Simulation summary

Calculations on Au1 Cu1 Ga2 La1 (space group I-4m2) with r2SCAN+SOC yield a density of states within about 0.2 eV of the Fermi level of 0.535 states/eV per atom.

Calculations on Ir1 Ru5 W2 (space group Amm2) with DFT (PBEsol) yield a volume of 13.9 Å³/atom.

With hybrid DFT (HSE06), we obtain for Cd1 O7 Si2 Zr1 (space group C2) (-4.5% [100] uniaxial strain) a longest distance from Cd to its first shell of neighbours of 2.262 Å and a mean transverse strain of 1.523 %.

With DFT (PBEsol), we obtain for Ag3 Cd1 (space group P6_3/mmc) (biaxially strained by -1.5% in the (0001) plane) a theoretical band gap of 0.00 eV.